sinoite (Si₂ON₂) (element: O, hole: half) was studied in r2SCAN, with half a hole, where its first inflection of the O K edge with half a hole equals 535.9 eV, its first peak of the O K edge with half a hole equals 536.5 eV, its cross-section at the first peak of the O K edge with half a hole equals 1.297 Mb and its tallest peak of the O K edge with half a hole equals 536.5 eV.